Computed values

Compound & Space group & Case & Functional & Remark & Result \\
\hline
AlH2(acetylacetonato) adsorbate on Al/Ir-terminated IrAl(110) & - & acac: acetylacetonate & optB88-vdW//rev-vdW-DF2 & the same calculation in rev-vdW-DF2 missed its lab check on binding energies; a bond is so stretched that an adsorbate may be little more than its pieces & adsorption free energy in the harmonic approximation at 200 °C and 10 Pa -2.14 eV; adsorption free energy in the harmonic approximation at 300 °C and 10 Pa -1.87 eV; adsorption free energy in the harmonic approximation at 400 °C and 10 Pa -1.59 eV \\
rhombohedral SnLiS2 & R-3m & r2SCAN structure & r2SCAN + spin-orbit coupling + Boltzmann transport with a constant mean free path & the same calculation in r2SCAN missed its lab check; the lattice has imaginary phonons at 295 K in one or more functionals; the mean Hall coefficient's sign depends on the scattering that is assumed & ordinary RH (B ∥ a, B → 0, 295 K) 1.59 ×10⁻¹⁰ m³/C; low-field ordinary Hall coefficient RH at 295 K for B ∥ c -3.11 ×10⁻¹⁰ m³/C; direction-averaged initial slope dρ_H/dB of the ordinary Hall resistivity at 295 K (negative if electron-like) 0.021 ×10⁻¹⁰ m³/C \\
cyclo[CH2CH2CH2CH2CH] adsorbate on the Si-terminated (111) surface of CoSi2 & - & - & r2SCAN+rVV10//rev-vdW-DF2 & the same calculation in rev-vdW-DF2 missed its lab check & energy of formation from CH4(g) and H2(g) 3.63 eV \\
ZrO2 & P42/nmc & interstitial Na, with the pure elements as reservoirs & HSE06 hybrid DFT & a lower state may be missing; not checked against measurements & formation energy for EF in the middle of the band gap 1.23 eV; favored charge state for the Fermi level at the gap center 1 e; formation energy in the +1 charge state with the Fermi level at the valence band maximum -1.64 eV; formation energy in the 0 charge state with the Fermi level at the valence band maximum 3.88 eV \\
gaseous V(O)H⁻ & - & quartet, anion of: hydridooxovanadium & PBE0-D3(BJ)//ωB97X-D3(BJ) & the doublet is spin-contaminated, so the true gap may differ much & ΔEel(quartet → doublet) 0.37 eV \\
amorphous InGaZnO4 with an areal OH density of 6.9 groups/nm² & - & reaction O-AlMeCl* + H2O → O-AlCl(OH)* + CH4 (co-reactant's ligand exchange; following O-H* + AlMe2Cl → O-AlMeCl* + CH4; the grafted Al is bonded to one O and one OH of the surface), 1.16 nm² cell & transition-state theory on ωB97M-V//r2SCAN+rVV10 & r2SCAN+rVV10 missed its lab check on barriers; a higher saddle may lie on the way; one patch of a glass that a learned potential made; other bonds change too; the barrier may be largely the molecule's release from another site & log10 k (s⁻¹) for barrier crossing from the adsorbed state, 400 °C 3.6 \\
solid In(C9H19N)(C3HF6O)3 (C9H19N has SMILES CC1(C)CCCC(C)(C)N1, C3HF6O has SMILES [O-]C(C(F)(F)F)C(F)(F)F) & - & molecular crystal, space group P21/c, 4 formula units per primitive cell & rev-vdW-DF2 & - & average length of the In–O bonds 2.056 Å; average length of the In–N bonds 2.227 Å; shortest intermolecular F···H distance 2.30 Å; closest approach of fluorine atoms in different molecules 2.78 Å; closest approach of hydrogen atoms in different molecules 2.43 Å \\
Si/Ti-terminated Ti5Si3(0001) with adsorbed SiH3I & - & - & rev-vdW-DF2 & this method missed its lab check on binding energies; the program warned about an electronic state; an adsorbate has partly split & adsorption free energy in the harmonic approximation at 200 °C and 10 Pa -1.61 eV; adsorption free energy in the harmonic approximation at 300 °C and 10 Pa -1.35 eV; adsorption free energy in the harmonic approximation at 400 °C and 10 Pa -1.09 eV \\
Ge–O bond cleavage in GeCl2(OH)-OGeH3 (a cluster model of GeO2) by H2O2 in aqueous solution with the reagent's O–O bond left intact & - & 3 further explicit waters, etchant at 1 mol/L, associative path & LC-ωPBE-D3(BJ)/SMD//B3LYP-D4 & this method missed its lab check & activation free energy at 25 °C (largest rise from the reactants or any earlier minimum) 62.2 kJ/mol; log₁₀(k_TST/s⁻¹) per bond (25 °C, [etchant] = 1 M) 1.9 \\
alpha-GaN & - & point defect N_i, charge +2, spin 1/2, about C1 symmetry, nucleus: Ga with 4 N at 1.87 to 2.12 Å, 2.12 Å from the atom with the most spin & DD-PBE0 on HSE06 geometries & the isotropic part lacks core polarization & isotropic hf interaction constant a of ⁶⁹Ga -6.26 MHz; anisotropic part (A∥ − a_iso)/2 of the ⁶⁹Ga hyperfine interaction 2.17 MHz \\
pair of neutral Br and Ta atoms in vacuum & - & lowest electronic state found, head-on collision, by centre-of-mass energy & scalar-relativistic LDA & not checked against measurements & internuclear separation at closest approach for E = 300 eV 0.911 Å; internuclear separation at closest approach for E = 1000 eV 0.675 Å; internuclear separation at closest approach for E = 3000 eV 0.500 Å \\
slab model of the antipolar orthorhombic Pbca Hf0.5Zr0.5O2 (100) surface (free-standing, 6 cation layers) & - & indexed on a 10.0 × 5.2 × 5.1 Å cell, Hf and Zr in alternate planes, bare & HSE06 on r2SCAN+rVV10 geometries & this method missed its lab check; the k-mesh can miss a band edge & IP (bulk VBM, average of both sides) 8.59 eV \\
a-Zr2Al2O7 & - & one H2O molecule, at one cell's lowest site, centred 1.93 Å from the nearest atom of the undisturbed glass, closest contact H to O 1.76 Å, at rest & r2SCAN+rVV10 & a learned potential made the glass; for the intact gas, which may also react with the glass & ω_harm of the guest (highest mode, fixed host) 3110 cm-1; rigid-host harmonic frequency ω of guest mode 2 (in descending order of frequency) 2990 cm-1; harmonic vibrational frequency of the guest's 3rd highest mode with the glass atoms frozen 1600 cm-1; 4th highest harmonic normal-mode frequency of the gas species with the glass network fixed 1100 cm-1; 5th highest harmonic normal-mode frequency of the gas species with the glass network fixed 830 cm-1; 6th highest harmonic normal-mode frequency of the gas species with the glass network fixed 760 cm-1 \\
Sn_Ga+F near the a-SiO2/a-InGaZnO4 interface (model 2) & - & 3.9 Å into the amorphous InGaZnO4 from interface 1 & HSE06 hybrid DFT & one site in one model; not checked against measurements & E_reaction (passivation, F2 reservoir) at EF = E_midgap of amorphous InGaZnO4, negative for exothermic -1.18 eV; defect passivation energy using HF precursor, 1/2 H2 released, mid-gap Fermi level of amorphous InGaZnO4 (negative = energy released) 1.73 eV \\
attack by two HF(aq) on the SiN_x model cluster Si(NH2)3-NHSiH3 with rupture of the Si–N bond & - & 3 further explicit waters, etchant at 1 mol/L, its parts already together, associative path & ωB97M-V/SMD//B3LYP-D4 & this method missed its lab check; in ωB97M-V/SMD it lies below a neighboring minimum, so is no barrier from that side & fourth transition-state free energy with respect to infinitely separated reactants (hydrogen transfer, 25 °C) -62.5 kJ/mol \\
Al-doped HfO2/SiO2 on Si(001) & - & O atom (bonded to 3 Hf at 2.01 to 2.16 Å; 4.6 Å into the amorphous HfO2 from the SiO2/HfO2 interface nearest the channel's upper face) in a stack & HSE06 ΔSCF & atoms' shifts narrowly missed their lab check; one small model of the interface; includes this model's interface dipole & O 1s binding energy minus its mean inside the amorphous SiO2 on the top side of the channel -0.99 eV \\